{"formula": "fluorinated β-Ga2O3(010), with 11.6 F per nm²", "case": "ligand transfer F* + Si(CH3)3(NMe2) → NMe2* + SiF(CH3)3, which hands NMe2 to a top Ga atom (originally bonded to 3 F and 2 O), 1.37 nm² cell", "xc": "r²SCAN+rVV10", "remark": "not checked against measurements; the surface is metastable, as it has a lower form", "ΔE_ads before reaction (negative if bound) [eV]": -1.85, "reaction energy from the separated reactants to the separated products [eV]": -1.55, "energy of the adsorbed product state with respect to the separated reactants [eV]": -1.28}
{"formula": "CF₄ on bare wurtzite-structured ZnO(101̄0)", "case": "molecularly adsorbed at 0.75 per nm²", "xc": "HSE06-D3//r²SCAN+rVV10", "remark": "not checked against measurements", "adsorption energy, negative when adsorption is favourable [eV]": -0.22}
{"formula": "adsorbate-free Nb(110) surface", "case": "ordered monolayer of the amine C4H11N (R-NH2 → RNH2*, R = butyl), Γ = 5.21 molecules nm⁻², 2/cell", "xc": "BEEF-vdW on rev-vdW-DF2 geometries", "remark": "not checked against measurements", "energy of reaction per attached molecule starting from the unfunctionalised substrate and the gas (negative if downhill) [eV]": -0.76, "substrate workfunction (WF) before SAM deposition [eV]": 4.69}
{"formula": "inward diffusion of H at the Si/Ti-terminated TiSi(210) surface", "case": "axes b < c < a, the most weakly bound atom of an adsorbed layer of 10.3 H atoms/nm² (10 per cell), with the others left on the surface, from its most stable site on the surface to that up to 2.15 Å deep", "xc": "rev-vdW-DF2", "remark": "not checked against measurements; the saddle leads to a state with another adatom moved", "overall barrier height excluding zero-point energy [eV]": 0.60, "ZPE correction to the activation energy [eV]": 0.02, "frequency prefactor evaluated at 300 °C [s⁻¹]": 8.3e+12}
{"formula": "amorphous gallium-zinc oxide (1:1 Ga:Zn)", "case": "Zn atom (bonded to 4 O; 3.63 Å from the defect) at interstitial H (charge -1; as H on metal; nearest metals Zn at 1.7 Å, Ga at 1.8 Å, Zn at 3.1 Å, Zn at 3.2 Å and Ga at 3.2 Å)", "xc": "r²SCAN", "remark": "not checked against measurements; a learned potential made the glass; usually not the lowest form at this charge; without the cell's charged background, about 0.2 eV higher per unit of positive charge; with the core hole its sign may differ", "Zn 1s binding energy shift without final-state effects, relative to the Zn average in the defect-free film [eV]": -0.18, "initial-state ΔBE(Zn 1s) vs. the same atom without the defect [eV]": 0.03}
{"formula": "C", "sg": "Fd3̄m, no. 227", "case": "Sn on a lattice site paired with B on a lattice site (Sn_{C}–B_{C}), charge +1, C3v symmetry, atom: the defect's B, with 3 C and 1 Sn as neighbours", "xc": "HSE06 at r²SCAN's lattice", "Einstein frequency along the stiffest axis (all other atoms fixed) [cm⁻¹]": 1001}
{"formula": "amorphous SiOₓ with x = 1.5 (modelled as Si44O66)", "case": "reaction Si-Si + H2 → Si-H + H-Si of one molecule with one Si-Si bond, mean over 2 typical bonds", "xc": "r²SCAN on r²SCAN+rVV10 geometries", "remark": "the same calculation in r2SCAN+rVV10 missed its lab check on reaction energies; the glass is a bond-switching model", "energy change on reaction, starting from the free gas and the gas-free glass (negative when favoured) [eV]": 0.63}
{"formula": "glassy HfF₄", "case": "ligand transfer F* + SOCl2 → Cl* + SOFCl, which hands Cl to a top Hf atom (originally bonded to 6 F), A = 1.39 nm² per surface cell", "xc": "r²SCAN+rVV10", "remark": "not checked against measurements; one site of one small amorphous model", "ΔE_ads before reaction (negative if bound) [eV]": -0.95, "reaction energy from the separated reactants to the separated products [eV]": 0.13, "energy of the adsorbed product state with respect to the separated reactants [eV]": -0.35, "desorption energy of the volatile product [eV]": 0.48}
{"formula": "restructured amorphous Si₃N₄ surface with F and NH, at a HF coverage of 3.4 nm⁻²", "case": "A = 1.16 nm² per surface cell", "xc": "r²SCAN+rVV10", "remark": "a rebuilt layer, which a real surface needn't reach; from a provisional projection; one patch of a glass that a learned potential made", "pre-modification ⟨ICOHP(Si–N)⟩ over unbroken backbonds of outward-displaced surface Si coordinated by 1 added F [eV]": -8.24, "mean ICOHP per surviving Si–N back bond on the modified surface (lifted surface Si bonded to 1 of the added F atoms) [eV]": -8.49}
{"formula": "Si", "case": "N at an interstitial site paired with Sn on a lattice site (Nᵢ–Sn_{Si}), spin magnetic moments of 0 and 1 μB in charge states +1 and 0, respectively", "xc": "DD-r²SCAN + one-dimensional multiphonon theory with HSE06 coupling", "remark": "other routes probably dominate; such values missed their lab check badly, and real capture can be far faster", "σ_p (direct multiphonon, 300 K, q = 0) [cm²]": 2.7e-21}
{"formula": "Y₂Si₂O₇ glass", "case": "one H2O molecule", "xc": "r²SCAN on r²SCAN+rVV10 geometries", "remark": "not checked against measurements; a learned potential made the glass; for the intact gas, which may also react with the glass; in some cells the gas reacts beyond the saddle, or a lower path may be missing, or what the saddle joins is unconfirmed, or the barrier is only a lower bound for its path, or one of the path's saddles is unconfirmed, so the barrier may be too low, or the top is approximate, as no saddle converged", "overall permeation barrier along the optimal minimum-energy path (MEP) through the glass, referenced to the isolated gas species (5-cell median) [eV]": 1.46, "median percolation barrier for diffusion through 5 glass cells, each measured from its deepest site [eV]": 2.34}
{"formula": "hydroxylated α-Al2O3(1-102), with 4.1 terminal OH and 4.1 bridging OH per nm²", "case": "ordered monolayer of the aminosilane C10H17NSi (O-H* + R-SiMe2(NMe2) → O-SiMe2R* + HNMe2, R = phenyl), 2.74 molecules per nm², 2 per cell", "xc": "BEEF-vdW on rev-vdW-DF2 geometries", "remark": "not checked against measurements", "energy of reaction per attached molecule starting from the unfunctionalised substrate and the gas (negative if downhill) [eV]": -0.83}
{"formula": "4H-SiC", "sg": "P63mc", "case": "Si on C's site next to vanadium (V, which isn't a vacancy) on Si's site, 4H polytype, charge -1, spin 1, on the quasi-cubic site of C and the quasi-cubic site of Si, about C3v symmetry, nucleus: Si with 4 C at 1.84 to 1.89 Å, 3.18 Å from the atom with the most spin, mean of 6 alike", "xc": "HSE06", "remark": "the isotropic part lacks core polarization", "²⁹Si principal hyperfine coupling constant (smallest in magnitude) [MHz]": -6.39, "median-magnitude eigenvalue of A(²⁹Si) [MHz]": -6.90, "²⁹Si HF tensor principal value A_ii (largest in magnitude) [MHz]": -8.53}
{"formula": "dissociation of adsorbed AlF into adsorbed Al and F on Rh(100)", "xc": "harmonic transition-state theory on r²SCAN+rVV10//rev-vdW-DF2", "remark": "the same calculation in rev-vdW-DF2 missed its lab check on barriers", "log10 of the forward rate constant in s⁻¹ at 200 °C": -10.0, "log10 of the forward rate constant in s⁻¹ at 300 °C": -6.1, "log10 of the forward rate constant in s⁻¹ at 400 °C": -3.3, "300 °C reverse rate constant per site at unit coverages, log10(k/s⁻¹)": 8.3, "log10 of the reactive uptake coefficient per gas-surface collision at T = 300 °C": 0.0}
{"formula": "the gas-phase dissociation SiCl3(iPr-amd) → SiCl3 + iPr-amd", "case": "iPr-amd: N,N'-diisopropylacetamidinato", "xc": "r²SCAN-D4//ωB97X-D3(BJ)", "remark": "not checked against measurements", "bond dissociation energy D_0 [eV]": 3.89}
{"formula": "amorphous indium-zinc oxide (1:1 In:Zn)", "case": "In atom (with a share of the trapped electrons; neighbours O at 2.12, 2.13, 2.14 and 2.24 Å; nearest metal Zn at 2.66 Å; 3.12 Å from the defect) at interstitial H (charge -1; as a hydroxyl; nearest metals In at 2.5 Å, In at 2.7 Å, In at 2.8 Å, In at 2.8 Å and In at 3.1 Å)", "xc": "r²SCAN", "remark": "not checked against measurements; a learned potential made the glass; it may ionize in a larger cell; metals trap two of the electrons, and in HSE06 such forms are almost never as stable as charge +1; without the cell's charged background, about 0.2 eV higher per unit of positive charge; with the core hole its sign may differ", "In 1s binding energy shift without final-state effects, relative to the In average in the defect-free film [eV]": 0.01, "initial-state ΔBE(In 1s) vs. the same atom without the defect [eV]": 0.01}
{"formula": "reaction Mo(CH2CHCH2)Cp(CO)2* → Mo(CH2CCH2)Cp(CO)2* + H* on Mo(321) precovered with 6.6 CO per nm²", "case": "lateral cell area: 1.67 nm²", "xc": "rev-vdW-DF2", "remark": "this method missed its lab check on clean surfaces' barriers; the barrier may be far too high, as the path may not begin at the reactant's lowest pose; any barrier to entering the layer is left out", "TS energy vs. gas-phase reactant [eV]": -3.00}
{"formula": "Pt on Si's site near the interface of pseudomorphic Si0.75Ge0.25 on Si(001)", "case": "1.9 Å deep on the Si side of interface 1, 4 Si bonds at the site", "xc": "HSE06", "remark": "one site in one model", "effective correlation energy U_eff at charge state +1 [eV]": 0.21, "effective correlation energy U_eff at charge state 0 [eV]": 0.60, "effective correlation energy U_eff at charge state -1 [eV]": 0.35}
{"formula": "unsupported 6-cation-layer Hf₀.₅Zr₀.₅O₂ (001) slab cleaved from the monoclinic P21/c phase", "case": "Hf and Zr in alternate planes, 2×1 cell, bare, doped with 1 La for Hf and 1 F for O per 53 Å² cell, dopants in the middle layers", "xc": "LDA on r²SCAN+rVV10 geometries", "remark": "not checked against measurements; its sign can depend on which middle layer the dopants took", "Δ(ΔE_vac) on doping (higher minus lower vacuum-level face of the undoped film) [eV]": -0.05}
{"formula": "Ru(Me-amd)2(CO)2 adsorbed on Al-terminated RuAl(100) precovered with 22.3 Ru per nm²", "case": "1.61 nm² cell, Me-amd: N,N'-dimethylacetamidinate", "xc": "optB88-vdW//rev-vdW-DF2", "remark": "the same calculation in rev-vdW-DF2 missed its lab check on clean surfaces; an adsorbed state may be short-lived; the search may have missed a lower arrangement of the layer; it binds differently on the clean surface", "adsorption energy difference from the bare surface (positive if weaker) [eV]": -4.11}
{"formula": "gaseous InMe2(dmae)", "case": "name: (2-dimethylaminoethoxo)dimethylindium", "xc": "G0W0@ωB97X-D3(BJ)//ωB97X-D3(BJ)", "negative of the energy of occupied level 1 relative to vacuum, counted from the highest, degenerate levels grouped [eV]": 8.5}
{"formula": "gas-phase protolysis Ni(CH2CHCH2)Cp + H2O2 → Ni(OOH)Cp + CH3CHCH2", "xc": "transition-state theory with Eckart tunneling on PW6B95-D3(BJ)//ωB97X-D3(BJ)", "remark": "the same calculation in ωB97M-V missed its lab check on rates; needs a change of spin, so may be far slower; another path, which needs no crossing of spins, may set the rate", "common logarithm of the limiting high-pressure second-order rate constant in cm³/(molecule·s) at 100 °C via the triplet pathway": -21.8, "common logarithm of the limiting high-pressure second-order rate constant in cm³/(molecule·s) at 200 °C via the triplet pathway": -20.0, "common logarithm of the limiting high-pressure second-order rate constant in cm³/(molecule·s) at 300 °C via the triplet pathway": -18.7, "common logarithm of the limiting high-pressure second-order rate constant in cm³/(molecule·s) at 400 °C via the triplet pathway": -17.8}
{"formula": "gas-phase Ni(acac)2···HN(CH₃)₂ reactant complex for protolysis to Ni(N(CH₃)₂)(acac) + acetylacetone", "case": "triplet; Hacac: acetylacetone (enol), acac: acetylacetonate", "xc": "ωB97X-V", "distance between the H and O atoms that become bonded in the reaction [Å]": 2.72, "hydrogen-oxygen bond order from Mayer analysis for the bond that the reaction forms": 0.00}
{"formula": "a Se vacancy with added Cl near the interface of amorphous HfO2 on monolayer WSe2", "case": "1.6 Å into the monolayer WSe2 from interface 1", "xc": "HSE06+D3(BJ)", "remark": "one site in one model; its depth differs with its charge", "total spin magnetization in charge state -1 [μ_B]": 0.00, "closest-neighbor bond length of the Cl atom, to Hf, charge state -1 [Å]": 2.418, "partial charge of the chlorine atom from intrinsic atomic orbitals, charge state -1 [e]": -0.45}
{"formula": "OsAl", "sg": "Pm3̄m, no. 221", "case": "Be at the Os position (Be_{Os}), element-rich limits at μ_i = μ_i(pure element) or where a vacancy formation energy reaches zero, other compounds neglected", "xc": "optB86b-vdW on r²SCAN geometries", "remark": "not checked against measurements", "solution energy of Be under Os-rich conditions, relative to bulk Be [eV]": 0.75, "solution energy of Be under Al-rich conditions, relative to bulk Be [eV]": 0.02}
{"formula": "Al₂SbAs", "sg": "P4̄m2, no. 115", "case": "B at an interstitial site (Bᵢ), atomically ordered alloy", "xc": "r²SCAN+rVV10 with HSE06 band edges", "remark": "a lower state may be missing; spin-orbit coupling matters here, and is left out", "(+/0) CTL above the VBM [eV]": 0.44, "(+/0) CTL below the CBM [eV]": 0.89, "(0/-) CTL above the VBM [eV]": 1.18, "(0/-) CTL below the CBM [eV]": 0.16}
{"formula": "amorphous In-Ga-Zn-O (In:Ga:Zn = 3:2:1)", "case": "O atom (bonded to 2 In and 1 Ga; 3.49 Å from the defect) at interstitial H (charge +1; as a hydroxyl; nearest metals Ga at 2.5 Å, In at 2.6 Å, In at 2.7 Å, In at 2.8 Å and In at 2.8 Å)", "xc": "LAK on r²SCAN geometries", "remark": "such values missed their lab check; a learned potential made the glass", "¹⁷O quadrupolar coupling constant C_Q [MHz]": 4.41}
{"formula": "Co", "sg": "Fm3̄m, no. 225", "case": "B-steps, running along a close-packed direction with triangular microfacets, on the (111) surface, non-reconstructed (553) vicinal slab, 1 ML step height, 9.2 Å terrace width", "xc": "PBEsol", "drop in ledge energy per repeat length on geometry optimization [meV]": 37, "number of extra broken bonds per step period relative to the terraces (2.94 Å cutoff)": 2, "repeat distance along the step [Å]": 2.45, "h_step [Å]": 2.00}
{"formula": "gas-phase ion-pair formation e⁻ + PCl2(SMe) → PCl2⁻ + SMe⁺ (rearranged) + e⁻", "xc": "ωB97M-V//ωB97X-D3(BJ)", "remark": "not checked against measurements", "thermochemical threshold at 0 K [eV]": 8.91}
{"formula": "Pd₂Si", "sg": "P6̄2m, no. 189", "case": "Sn at the Si position (Sn_{Si}), lowest-energy inequivalent site, rich limits bounded by the elemental phases or spontaneous vacancy formation, competing compounds not considered", "xc": "RPBE on r²SCAN geometries", "remark": "not checked against measurements", "solution energy of Sn under Pd-rich conditions, relative to bulk Sn [eV]": -1.56, "solution energy of Sn under Si-rich conditions, relative to bulk Sn [eV]": 0.42}
{"formula": "the reaction HCHO* → HCO* + H* on Ru(0001) precovered with 1.3 cod per nm²", "case": "1.59 nm² cell, cod: 1,5-cyclooctadiene", "xc": "RPBE//rev-vdW-DF2", "remark": "the clean surface's cell may differ in width", "transition-state energy relative to that on the clean surface, both referenced to the gas phase [eV]": 0.08}
{"formula": "β-PbF₂(111) slab", "case": "reaction Pb(CH3)* + F* + Al(CH3)3(g) → Pb(CH3)2* + AlF(CH3)2(g) at a top Pb atom (originally bonded to 7 F), A = 1.35 nm² per surface cell", "xc": "RPBE//r²SCAN+rVV10", "remark": "not checked against measurements; may include a rearrangement of the surface", "ΔE_rxn for the ligand-uptake step [eV]": -1.49}